Calculations on NaCaTlSn (F4̄3m, No. 216) with hybrid DFT (HSE06) yield a calculated lowest direct band-gap energy E_dir of 0.539 eV.